Computed values

the rock-salt CNb(001) surface (film thickness 8.9 Å) was studied in r2SCAN, where its surface energy equals 1.52 J/m2. Measurements on CNb (Fm-3m) find a mean surface energy of 2.35 J/m².

Within r2SCAN, the orthorhombic MgPb(100) surface in Pmma (film thickness 10.7 Å) (remark: doubtful: it includes the strain energy of another functional's geometry) is found to have a surface energy of 0.37 J/m2.

the rhombohedral BiGa2Sb(11-20) surface in R3m (film thickness 4.5 Å) was studied in PET-OMAD-S (machine-learned potential), where its surface energy equals 0.39 J/m2.

the pyrite-type GeO2(001) surface (film thickness 9.5 Å) was studied in LDA (remark: doubtful: it includes the strain energy of another functional's geometry), where its surface energy equals 2.03 J/m2.